First-principles data

Crystal & Case & Functional & Remark & Log10 of the forward rate constant in s⁻¹ (200 °C) & Log10 of the forward rate constant in s⁻¹ (300 °C) & Log10 of the forward rate constant in s⁻¹ (400 °C) & Log10 of the backward rate constant in s⁻¹ (300 °C, per site at unit coverages) & Log10 of the reaction probability per collision from the gas (300 °C, if the layer doesn't block it) \\
\hline
the reaction SiH3Cl* → SiH2Cl* + H* on Ni/Si-terminated NiSi(111) precovered with 1.9 acac per nm² & 1.54 nm² cell, acac: acetylacetonate & harmonic transition-state theory on optB88-vdW//rev-vdW-DF2 & the same calculation in rev-vdW-DF2 missed its lab check on clean surfaces' barriers; getting through the layer probably has a higher barrier & 10.1 & 10.5 & 10.7 & 4.3 & -0.6 \\